In experiments on Ag2ZnGeS4 (I-42m), the band gap is 2.5 eV (tetragonal). We ran hybrid DFT (HSE06) on stannite-type Ag₂ZnGeS₄ and found that its calculated energy gap is 1.75 eV.
When HfZrCo2Pd2Zn2 in P-4m2 is calculated with HISS, the calculated energy gap is 0.00 eV.
We ran N12 on Ti₂ZrCo₃ in No. 123 and found that its calculated energy gap is 0.00 eV.
We ran revTPSS on ScZrBi in No. 139 (ε_biax = -1.5% in the (110) plane) and found that its calculated energy gap is 0.00 eV.
When KNbS₃ in No. 38 is calculated with DFT-PBEsol, the calculated energy gap is 0.00 eV.
When RbKSc₂Sb₂O in No. 107 is calculated with DFT-PBEsol, the calculated energy gap is 0.00 eV.
When Lu2ScO2 in I4/mmm (on the lattice of Lu2BiO2) is calculated with HSEsol, the calculated energy gap is 0.00 eV.
When B₄P₃As in No. 156 ([11-20], [1-100] shear strain component = +3.6%) is calculated with GW (G0W0@r2SCAN), the calculated energy gap is 1.17 eV.